First-principles data

Task: estimate the HSE06 hybrid DFT result for a N(As)-H(i) pair in zinc blende GaAs (charge 0, spin 1/2, about C3v symmetry, nucleus: H with 1 N at 1.04 Å, part of the defect, 2.19 Å from the atom with the most spin).
Answer: principal ¹H hyperfine value (smallest in size) 15.6 MHz, principal ¹H hyperfine value (middle in size) -50.2 MHz and principal ¹H hyperfine value (largest in size) -50.2 MHz